surface reaction CH2CC(O)CHCCC_ads → CHCC(O)CHCCC_ads + H_ads on single-crystal Ir(211) / rev-vdW-DF2 (remark: not checked against measurements) / reaction energy (each species adsorbed separately): -0.22 eV
surface reaction CH3C(CH)C(CH2)CH2_ads → CH3C(C)C(CH2)CH2_ads + H_ads on single-crystal Ru(10-15) / rev-vdW-DF2 (remark: not checked against measurements) / reaction energy (each species adsorbed separately): -0.64 eV
decomposition of adsorbed CNH2 to adsorbed NH2 and adsorbed atomic carbon on the Mo(111) surface / RPBE//rev-vdW-DF2 (remark: not checked against measurements) / reaction energy (each species adsorbed separately): -0.63 eV
reaction Ti(CH3CH(CH3)O)4* → Ti(CH3CH(CH3)O)3(CH3C(CH3)O)* + H* on Si-terminated C49-TiSi2(021) (axes a < c < b) / rev-vdW-DF2 (remark: this method puts whole depositions too far uphill) / reaction energy (each species adsorbed separately): -0.39 eV
MoOBr2(a) → MoBr2(a) + O(a) on the Si-terminated (112) face of the tetragonal polymorph of MoSi2 / optB88-vdW//rev-vdW-DF2 (remark: this method puts whole depositions too far uphill) / reaction energy (each species adsorbed separately): -0.62 eV
adsorbate-free AlN(10-10), etch step *NH2 + *NH → *N + NH3(g) (NH3 forming from NH2 and a neighbouring NH; once the site has reacted with 3 HF), cell area 0.93 nm² / RPBE//r²SCAN+rVV10 (remark: not checked against measurements; other bonds change too; the initial surface may have a lower form) / reaction energy (to the separated products, at the best site found): 1.93 eV
bare W(110) slab, reaction [C4H7O]* + Hf(NEtMe)4 → NEtMe* + [C4H7O]Hf(NEtMe)3* (Hf(NEtMe)4 = tetrakis(ethylmethylamido)hafnium) at a full inhibitor layer of butanal (bound by butanal → C4H7O* + ½ H2; 4.0 per nm²), less one molecule per cell,, supercell area of 1.48 nm² / rev-vdW-DF2//r²SCAN+rVV10 (remark: not checked against measurements) / reaction energy (from the separated reactants to the adsorbed products): 0.10 eV
the reaction NCCN* → 2 CN* on Rh(111) / r²SCAN+rVV10//rev-vdW-DF2 (remark: not checked against measurements; the slab's lower magnetic state isn't used) / reaction energy (each species adsorbed separately): -0.94 eV
CHCO* + O* → CCO* + OH* step on the (111) surface of Cu / RPBE//rev-vdW-DF2 (remark: not checked against measurements) / reaction energy (each species adsorbed separately): -0.56 eV
amorphous HfO2 surface with an OH density of 6.7 nm⁻², reaction O-[C3H9Si]* + HfCp(NMe2)3 → O-Hf(C5H5)(NMe2)2* + [C3H9Si]NMe2 (HfCp(NMe2)3 = (cyclopentadienyl)tris(dimethylamido)hafnium) at a full inhibitor layer of (dimethylamino)trimethylsilane (bound by SiMe3(NMe2) + H* → SiC3H9* + C2H7N; 2.5 per nm²), less one molecule per cell,, supercell area of 1.19 nm² / optB88-vdW//r²SCAN+rVV10 (remark: not checked against measurements; one patch of a glass that a learned potential made; other bonds change too) / reaction energy (from the separated reactants to the adsorbed products): -1.16 eV / reaction energy (from the separated reactants to the separated products): -0.53 eV
the reaction H2* + F* → HF* + H* on Si-terminated TaSi2(10-12) / r²SCAN+rVV10//rev-vdW-DF2 (remark: not checked against measurements) / reaction energy (each species adsorbed separately): 0.62 eV
surface reaction CH3N(CH2)CHCN(CH3)CH3_ads → CH3N(CH)CHCN(CH3)CH3_ads + H_ads on single-crystal Co(0001) / rev-vdW-DF2 (remark: not checked against measurements) / reaction energy (each species adsorbed separately): -0.11 eV
reaction CH3* → CH2* + H* on Al-terminated RuAl(100) precovered with 5.6 CH3 per nm², A = 1.07 nm² / optB88-vdW//rev-vdW-DF2 (remark: not checked against measurements; the layer rearranges into a higher form than its reference, and a lower one may exist) / reaction energy (each species adsorbed separately): 0.73 eV
Al(CH3)F2(ads) → AlF2(ads) + CH3(ads) on mixed-terminated (Al/Ir) IrAl(110) / optB88-vdW//rev-vdW-DF2 (remark: this method puts whole depositions too far uphill) / reaction energy (each species adsorbed separately): 0.03 eV
amorphous InGaZnO4 surface with an OH density of 6.9 nm⁻², reaction O-H* + O-Zr(NMe2)3* → (O)2Zr(NMe2)2* + HNMe2 (later ligand exchange; following O-H* + Zr(NMe2)4 → O-Zr(NMe2)3* + HNMe2; the grafted Zr is bonded to one O and one OH of the surface), surface supercell of 1.16 nm² / RPBE//r²SCAN+rVV10 (remark: not checked against measurements; may be largely strain; one patch of a glass that a learned potential made; other bonds change too) / reaction energy (to the separated products): -0.78 eV / reaction energy (to the adsorbed products, before desorption): -0.90 eV / desorption energy of the gaseous product: 0.12 eV
the reaction SiClI2* → SiI2* + Cl* on Si-terminated IrSi(011) (axes b < a < c) / RPBE//rev-vdW-DF2 (remark: not checked against measurements) / reaction energy (each species adsorbed separately): -0.72 eV
Si(111), with one H on each top Si atom, etch step (*Si)GeH2Cl → *SiCl + GeH2(g) (GeH2 leaving), 1.15 nm² cell / RPBE//r²SCAN+rVV10 (remark: r2SCAN+rVV10 missed its lab check on desorption) / reaction energy (to the separated products): 1.39 eV
SiHCH3(ads) → CH3(ads) + SiH(ads) on mixed-terminated (Ni/Si) NiSi(111) / optB88-vdW//rev-vdW-DF2 (remark: not checked against measurements) / reaction energy (each species adsorbed separately): -0.79 eV
I atom transfer from adsorbed SiBr2I to the Si-terminated NbSi2(10-12) surface, leaving SiBr2* / r²SCAN+rVV10//rev-vdW-DF2 (remark: not checked against measurements) / reaction energy (each species adsorbed separately): -0.55 eV
reaction CH3C* → CH2C* + H* on Si-terminated ZrSi2(021) (axes c < a < b) / optB88-vdW//rev-vdW-DF2 (remark: not checked against measurements) / reaction energy (each species adsorbed separately): 0.15 eV
amorphous Si3N4 with 4.3 NH2 and 4.3 NH per nm², reaction N-H* + Ru(acac)3 → N-Ru(acac)2* + Hacac (Ru(acac)3 = tris(acetylacetonato)ruthenium), 2.33 nm² cell / r²SCAN+rVV10 (remark: not checked against measurements; its edge-sharing tetrahedra may be unusually reactive; one patch of a glass that a learned potential made; the slab has a lower form) / reaction energy (from the separated reactants to the adsorbed products): -0.03 eV / reaction energy (from the separated reactants to the separated products): 0.85 eV / reaction energy (from the separated reactants to the separated products, with the surface annealed): 0.00 eV / desorption energy of the gaseous product: 0.88 eV
reaction HF* → F* + H* on Mo/N-terminated β-Mo2N(001) / RPBE//rev-vdW-DF2 (remark: not checked against measurements) / reaction energy (each species adsorbed separately): -1.35 eV
Al(N(CH3)2)I2* → AlI2* + N(CH3)2* on the Al-terminated γ-TiAl(110) surface / RPBE//rev-vdW-DF2 (remark: this method puts whole depositions too far uphill) / reaction energy (each species adsorbed separately): 0.13 eV
methyl-terminated amorphous SiO2 with residual OH (2.8 Si-CH3 and 1.4 OH per nm²), a model of SiOCH, reaction O-H* + Ru(cymene)(chd) → O-Ru(cymene)(chd·H)* (Ru(cymene)(chd) = (1,3-cyclohexadiene)(p-cymene)ruthenium) at a full inhibitor layer of acetic acid (bound by AcOH + OH* → C2H3O2* + H2O; 0.7 per nm²), supercell area of 1.45 nm² / rev-vdW-DF2//r²SCAN+rVV10 (remark: not checked against measurements; one patch of a glass that a learned potential made; the slab may have a lower form) / reaction energy (from the separated reactants to the adsorbed products): -0.06 eV
formation of Ti(CH3C(CH2)CH3)I3* and H* from Ti(CH3CH(CH2)CH3)I3* on the Al-terminated (110) facet of Al3Ti / r²SCAN+rVV10//rev-vdW-DF2 (remark: this method puts whole depositions too far uphill; may include the slab's own magnetism) / reaction energy (each species adsorbed separately): 0.53 eV
the reaction NH2* → NH* + H* on Si-terminated tetragonal WSi2(112) / optB88-vdW//rev-vdW-DF2 (remark: not checked against measurements) / reaction energy (each species adsorbed separately): -0.11 eV
H-terminated Si0.5Ge0.5(100)-(2×1) (one H per dimer atom), reaction Si-H* + SiMe3(NMe2) → Si-SiMe3* + HNMe2 (SiMe3(NMe2) = (dimethylamino)trimethylsilane), supercell area of 1.22 nm² / ωB97M-V//r²SCAN+rVV10 (remark: not checked against measurements; one random arrangement of the alloy) / reaction energy (from the separated reactants to the adsorbed products): -0.25 eV / reaction energy (from the separated reactants to the separated products): 0.10 eV / desorption energy of the gaseous product: 0.35 eV
clean ZnO(10-10) (wurtzite), reaction Hf(NEtMe)4 → Hf(NEtMe)3* + NEtMe* (dissociative adsorption), surface supercell of 1.34 nm² / RPBE//r²SCAN+rVV10 (remark: not checked against measurements; charge probably enters the slab's conduction band, so it's sensitive to the k-mesh and method; other bonds change too) / reaction energy (from the separated reactants to the product): 0.65 eV
bare GaN(10-10), etch step *NH2 + *NH → *N + NH3(g) (NH3 forming from NH2 and a neighbouring NH; once the site has reacted with 3 HF), 0.99 nm² cell / RPBE//r²SCAN+rVV10 (remark: not checked against measurements; may include halogens' moves to other cations; other bonds change too; the initial surface may have a lower form) / reaction energy (to the separated products, at the best site found): 1.73 eV
the reaction CH3CH2CHC* → CH3CHCHC* + H* on Co/Si-terminated CoSi(100) / rev-vdW-DF2 (remark: not checked against measurements) / reaction energy (each species adsorbed separately): 0.10 eV